Computed values

glassy GeS2, reaction Ge-S + H2S → Ge-SH + H-S of one molecule with one Ge-S bond, at one 2.22 Å bond picked as typical, with the attacked Ge bonded to 4 S, and the leaving S to 2 Ge at an angle of 106° to the bond | PBE0-D3(BJ) on r2SCAN+rVV10 geometries (remark: barely checked against measurements; a learned potential made the glass; probably about 0.2 eV too low, to judge by coupled cluster on molecules) | barrier height ΔE‡ relative to the infinitely separated molecule and glass: 1.03 eV | activation energy relative to the molecule's lowest-energy state next to the bond: 1.56 eV
a-SiO_x with x = 1.5 (simulation cell: Si44O66), reaction Si-O + HCl → Si-Cl + H-O of one molecule with one Si-O bond, mean over 2 typical bonds | rev-vdW-DF2 on r2SCAN+rVV10 geometries (remark: barely checked against measurements; the glass is a bond-switching model; probably about 0.2 eV too low, to judge by coupled cluster on molecules; at some sites the attacked bond doesn't fully break) | barrier height ΔE‡ relative to the infinitely separated molecule and glass: 1.37 eV | activation energy relative to the molecule's lowest-energy state next to the bond: 1.24 eV
five-coordinate site of GaF3(01-12), ligand transfer F* + BCl3 → Cl* + BFCl2, which hands Cl to a top Ga atom (originally bonded to 5 F; already with 2 Cl in place of as many F), 2.01 nm² cell | ωB97M-V//r2SCAN+rVV10 (remark: r2SCAN+rVV10 missed its lab check on barriers; a higher saddle may lie on the way; other bonds change too; the saddle covers only a later part of the step) | saddle-point energy relative to the separated reactants: 0.72 eV
silicon-rich hydrogenated amorphous silicon nitride (SiN:H) with 13% H (modelled as Si52N56H16), reaction Si-Si + NH3 → Si-NH2 + H-Si of one molecule with one Si-Si bond, at one 2.43 Å bond picked for a low transition state, with the attacked Si bonded to 3 N and 1 Si, and the leaving Si to 1 H, 2 N and 1 Si at angles of 106°, 110° and 117° to the bond | r2SCAN on r2SCAN+rVV10 geometries (remark: barely checked against measurements; the glass is a bond-switching model; other bonds change too; probably about 0.2 eV too low, to judge by coupled cluster on molecules; the highest of 2 saddles; leaves out any barrier to the bond's final parting; a higher saddle may lie on the way) | barrier height ΔE‡ relative to the infinitely separated molecule and glass: 1.44 eV | activation energy relative to the molecule's lowest-energy state next to the bond: 1.54 eV
glassy Si4O5N2, reaction Si-O + H2 → Si-H + H-O of one molecule with one Si-O bond, at one 1.65 Å bond picked for a low transition state and for a low product, with the attacked Si bonded to 2 O and 2 N, and the leaving O to 2 Si at an angle of 91° to the bond | PBE0-D3(BJ) on r2SCAN+rVV10 geometries (remark: barely checked against measurements; a learned potential made the glass; other bonds change too; probably about 0.2 eV too low, to judge by coupled cluster on molecules) | barrier height ΔE‡ relative to the infinitely separated molecule and glass: 1.28 eV | activation energy relative to the molecule's lowest-energy state next to the bond: 0.81 eV
a-SiCN:H (21 at.% H, Si46N32C26H28), reaction Si-H + HCl → Si-Cl + H2 of one molecule with one Si-H bond, mean over 3 typical bonds | r2SCAN on r2SCAN+rVV10 geometries (remark: barely checked against measurements; the glass is a bond-switching model; this glass's gap and easiest reactions may be those of defects; probably about 0.2 eV too low, to judge by coupled cluster on molecules; many such bonds gave no path) | barrier height ΔE‡ relative to the infinitely separated molecule and glass: 1.48 eV | activation energy relative to the molecule's lowest-energy state next to the bond: 0.85 eV
glassy Nb2O5, reaction Nb-O + CH3OH → Nb-OCH3 + H-O of one molecule with one Nb-O bond, at one 1.83 Å bond picked as typical, with the attacked Nb bonded to 5 O, and the leaving O to 2 Nb at an angle of 136° to the bond | PBE0-D3(BJ) on r2SCAN+rVV10 geometries (remark: barely checked against measurements; a learned potential made the glass; other bonds change too; probably about 0.2 eV too low, to judge by coupled cluster on molecules; the search is unsure in glasses with a metal; the attacked bond doesn't fully break; includes a lasting rearrangement of the glass; the search may have missed a lower form) | barrier height ΔE‡ relative to the infinitely separated molecule and glass: 0.89 eV
glassy Al2SiO5, reaction Al-O + H2 → Al-H + H-O of one molecule with one Al-O bond, at one 1.87 Å bond picked as typical, with the attacked Al bonded to 5 O, and the leaving O to 4 Al at angles of 84°, 123° and 138° to the bond | rev-vdW-DF2 on r2SCAN+rVV10 geometries (remark: barely checked against measurements; a learned potential made the glass; probably about 0.2 eV too low, to judge by coupled cluster on molecules; the search is unsure in glasses with a metal) | barrier height ΔE‡ relative to the infinitely separated molecule and glass: 2.81 eV | activation energy relative to the molecule's lowest-energy state next to the bond: 2.50 eV
amorphous Zr2Al2O7, reaction Al-O + H2 → Al-H + H-O of one molecule with one Al-O bond, at one 2.08 Å bond picked as typical, with the attacked Al bonded to 5 O, and the leaving O to 2 Al and 2 Zr at angles of 91°, 94° and 109° to the bond | rev-vdW-DF2 on r2SCAN+rVV10 geometries (remark: barely checked against measurements; a learned potential made the glass; other bonds change too; probably about 0.2 eV too low, to judge by coupled cluster on molecules; the search is unsure in glasses with a metal; a higher saddle may lie on the way) | barrier height ΔE‡ relative to the infinitely separated molecule and glass: 2.13 eV | activation energy relative to the molecule's lowest-energy state next to the bond: 0.97 eV
glassy Hf2Si2O5N2, reaction Si-O + HCl → Si-Cl + H-O of one molecule with one Si-O bond, at one 1.61 Å bond picked for a low transition state, with the attacked Si bonded to 3 O and 1 N, and the leaving O to 2 Si at an angle of 176° to the bond | r2SCAN on r2SCAN+rVV10 geometries (remark: barely checked against measurements; a learned potential made the glass; probably about 0.2 eV too low, to judge by coupled cluster on molecules; the search is unsure in glasses with a metal; the attacked bond doesn't fully break; a higher saddle may lie on the way) | barrier height ΔE‡ relative to the infinitely separated molecule and glass: 1.29 eV
borophosphosilicate glass with three B and two P to 14 Si (modelled as Si28B6P4O75), reaction P=O + H2 → P(H)-OH of one molecule with one P=O bond, at one 1.45 Å bond picked for a low product, with the attacked P bonded to 4 O, and the double bond's O to 1 P | PBE0-D3(BJ) on r2SCAN+rVV10 geometries (remark: barely checked against measurements; the glass is a bond-switching model; other bonds change too; probably about 0.2 eV too low, to judge by coupled cluster on molecules) | barrier height ΔE‡ relative to the infinitely separated molecule and glass: 2.04 eV | activation energy relative to the molecule's lowest-energy state next to the bond: 1.71 eV
Si0.5Ge0.5(100) (2×1) reconstruction with one Cl on each atom of the dimers, etch step (*Ge)2(*GeCl)SiCl + Cl(g) → (*Ge)2SiCl2 + *GeCl• (Cl• breaking the Si-Ge dimer bond, from the Si side), at a site where one Si atom starts bonded to Cl at 2.04, Ge at 2.38, Ge at 2.39, Ge at 2.46 Å, 1.22 nm² cell | HSE06-D3(BJ)//r2SCAN+rVV10 with a ωB97M-V cluster correction (remark: r2SCAN+rVV10 missed its lab check on barriers; its electronic state is in doubt; one random arrangement of the alloy; semilocal DFT tends to lower or remove radicals' barriers; without the halogen atom's spin-orbit coupling) | saddle-point energy relative to the separated reactants: -1.30 eV